Simulation summary

Task: estimate the r²SCAN+rVV10 result for BF3 adsorbed on hydroxylated monoclinic HfO2(-111), with 2.3 terminal OH and 2.3 bridging OH per nm² (coverage 0.76 per nm², intact).
Answer: distortion energy of the surface on adsorption 0.60 eV, adsorbate distortion energy 2.01 eV, E_int between the deformed adsorbate and surface -4.70 eV, non-local van der Waals contribution to the adsorption energy -0.28 eV, ΔZPE of adsorption 0.04 eV and top harmonic vibrational wavenumber of the adsorbate 1261 cm^-1

Q: What does r²SCAN+rVV10 give for Hf(OiPr)4 adsorbed on dried amorphous SiO2, with strained, exposed Si and 1.4 free OH per nm² (coverage 0.34 per nm², intact) (remark: one small patch, and a learned potential made the glass; the surface is metastable, as it has a lower form; at best metastable, as a reacted form is lower in r2SCAN+rVV10)?
A: The distortion energy of the surface on adsorption is 2.48 eV, the adsorbate distortion energy is 1.25 eV, the E_int between the deformed adsorbate and surface is -7.26 eV and the non-local van der Waals contribution to the adsorption energy is -0.79 eV.

Task: estimate the r²SCAN+rVV10 result for H2S adsorbed on Si(111), with one OH on each top Si atom (coverage 0.87 per nm², intact) (remark: an idealized termination).
Answer: distortion energy of the surface on adsorption 0.10 eV, adsorbate distortion energy 0.01 eV, E_int between the deformed adsorbate and surface -0.55 eV, non-local van der Waals contribution to the adsorption energy -0.12 eV, ΔZPE of adsorption 0.07 eV and top harmonic vibrational wavenumber of the adsorbate 2586 cm^-1

Task: estimate the r²SCAN+rVV10 result for SiH4 adsorbate on a bare m-ZrO2(001) slab (coverage 0.93 per nm², intact) (remark: the surface is metastable, as it has a lower form; at best metastable, as a reacted form is lower in r2SCAN+rVV10; a bond of the surface opens).
Answer: distortion energy of the surface on adsorption 1.31 eV, adsorbate distortion energy 2.17 eV, E_int between the deformed adsorbate and surface -5.03 eV, non-local van der Waals contribution to the adsorption energy -0.28 eV, ΔZPE of adsorption 0.11 eV and top harmonic vibrational wavenumber of the adsorbate 2270 cm^-1

Task: estimate the r²SCAN+rVV10 result for adsorbed BCl3 on an unsupported WS2 monolayer (coverage 0.72 per nm², intact).
Answer: distortion energy of the surface on adsorption 0.00 eV, adsorbate distortion energy 0.00 eV, E_int between the deformed adsorbate and surface -0.36 eV, non-local van der Waals contribution to the adsorption energy -0.27 eV, ΔZPE of adsorption 0.01 eV and top harmonic vibrational wavenumber of the adsorbate 943 cm^-1

Q: What does r²SCAN+rVV10 give for BH3 on p(2×2)-O/Ir(111), 0.25 ML O in fcc hollows (coverage 0.98 per nm², intact) (remark: at best metastable, as a reacted form is lower in r2SCAN+rVV10)?
A: The distortion energy of the surface on adsorption is 0.45 eV, the adsorbate distortion energy is 2.78 eV, the E_int between the deformed adsorbate and surface is -5.13 eV, the non-local van der Waals contribution to the adsorption energy is -0.22 eV, the ΔZPE of adsorption is 0.09 eV and the top harmonic vibrational wavenumber of the adsorbate is 2570 cm^-1.

Task: estimate the r²SCAN+rVV10 result for Si(nPr)(OMe)3 adsorbed on bare Co(0001) (coverage 0.68 per nm², intact).
Answer: distortion energy of the surface on adsorption 0.14 eV, adsorbate distortion energy 0.17 eV, E_int between the deformed adsorbate and surface -1.81 eV and non-local van der Waals contribution to the adsorption energy -0.80 eV

Task: estimate the r²SCAN+rVV10 result for AlCl adsorbed on hydroxylated α-Al2O3(0001), with 15.3 bridging OH per nm² (coverage 0.73 per nm², intact) (remark: partly dissociated, with a bond stretched by over 18%).
Answer: distortion energy of the surface on adsorption 0.99 eV, adsorbate distortion energy 0.58 eV, E_int between the deformed adsorbate and surface -2.80 eV, non-local van der Waals contribution to the adsorption energy -0.26 eV, ΔZPE of adsorption 0.03 eV and top harmonic vibrational wavenumber of the adsorbate 273 cm^-1